Simulation summary

According to rVV10, Bi₄SOSe₂Cl₄ (No. 8) has an average volume per atom of 27.5 Å³/atom.

At the PBEsol level, YCrF₆ (No. 148) (-3% isotropic strain within the (0001) plane) shows a total magnetic moment per atom of 0.38 μB per atom.

According to PBEsol, TiIrRhIn (I-4m2) (-1% biaxial strain in the (001) plane) has an average volume per atom of 15.2 Å³/atom.

At the PET-OMAD-S (machine-learned potential) level, cesium bromide (No. 194) (initial space group P63/mmc) shows an arithmetic mean of the Voigt and Reuss shear moduli of 4.54 GPa, a Young's modulus (Voigt–Reuss–Hill average) of 12.15 GPa, a total energy with respect to the CsCl structure type of 6.14 meV/atom, a Poisson's ratio (Voigt–Reuss–Hill average) of 0.337, a polycrystalline P-wave velocity of 2.191 km s⁻¹ and a transverse wave speed cT in a polycrystalline solid of 1.086 km s⁻¹. When CsBr (CsCl structure, Pm-3m) is measured, the longitudinal speed of sound is 2.464 km/s (polycrystal, derived from elastic constants and density, VRH average). When CsBr (CsCl type, Pm-3m) is measured, the transverse speed of sound is 1.413 km/s (single crystal, 286 K, Hill average of single-crystal constants, ultrasonic pulse). When CsBr (Pm-3m) is measured, the Young's modulus is 22.4 GPa (polycrystal, 293 K, Hill average computed from single-crystal elastic constants) and the Poisson's ratio is 0.259 (polycrystal, 300 K, Hill average computed from single-crystal elastic constants). When CsBr (cubic, Pm-3m) is measured, the shear modulus is 8.8 GPa (293 K, polycrystal average from single-crystal data).

According to PBEsol, InScAl₃N₅ (No. 160) (fixed InGaAl₃N₅ cell) has an ε(0) of 10.2.

According to B3LYP, SrCaSn₃O₈ (No. 8) has a bulk modulus B of 110 GPa.

According to mTASK, Ga₃Al₄As₇ (No. 119) has an effective mass of electrons of 0.17 mₑ.

According to PBEsol, HgPbSe (P3m1) has a ΔEf of -0.24 eV atom⁻¹.